Within ωB97M-V/SMD//B3LYP-D4, the aqueous cleavage of the Si-N bond of SiF3-N(SiH3)2 (a cluster model of silicon nitride) by water (6 further explicit waters, in pure water, associative path) (remark: this method missed its lab check; the vibrations don't confirm a saddle; ωB97M-V's Si-N barriers are far below those from measured etch rates) is found to have an electronic part (gas phase) of the Gibbs activation barrier at 25 °C of -8.9 kJ mol⁻¹, a continuum solvation component of the Gibbs free energy barrier at 25 °C of -13.9 kJ mol⁻¹, a ZPE correction to the activation free energy at 25 °C of 6.9 kJ mol⁻¹, a thermal enthalpy correction to ΔG‡ (excluding ZPE) at 25 °C of 0.6 kJ mol⁻¹ and an entropic contribution (−TΔS‡) to the Gibbs free energy of activation at 25 °C of 48.7 kJ mol⁻¹.

Within HSE06 on r²SCAN geometries, Sb on S's site at the intrinsic stacking fault on (111) in ZnS [F-43m] (charge -1) (remark: not checked against measurements) is found to have a dopant segregation energy at the site closest to the fault plane, taken from the side of the polar fault with the lower dopant energy, negative values meaning segregation is favored of 0.018 eV and a dopant segregation energy at the most favorable site near the fault, taken from the side of the polar fault with the lower dopant energy, negative values meaning segregation is favored of 0.002 eV.